tin on the gallium site near the interface of a-Al$_{2}$O$_{3}$ on a-InGa$_{3}$Zn$_{2}$O$_{8}$ (site in the amorphous InGa$_{3}$Zn$_{2}$O$_{8}$ film, 0.7 Å off interface 1, CN = 4 (O)) was studied in TASK (remark: one site in one model; a metastable level in HSE06; the glass itself may hold the carrier; the same calculation in HSE06 missed its lab check), where its +1/0 CTL referenced to the VBM of amorphous InGa$_{3}$Zn$_{2}$O$_{8}$ equals 2.57 eV.
nitrogen on the oxygen site near the interface of a-HfO$_{2}$ on a-InGa$_{3}$Zn$_{2}$O$_{8}$ (at a depth of 2.3 Å in amorphous InGa$_{3}$Zn$_{2}$O$_{8}$ from interface 1) was studied in HSE (remark: one site in one model; the glass itself may hold the carrier; includes a wider rearrangement of the stack; this method missed its lab check), where its +1/0 CTL referenced to the VBM of amorphous InGa$_{3}$Zn$_{2}$O$_{8}$ equals 2.31 eV and its 0/-1 CTL referenced to the VBM of amorphous InGa$_{3}$Zn$_{2}$O$_{8}$ equals 2.53 eV.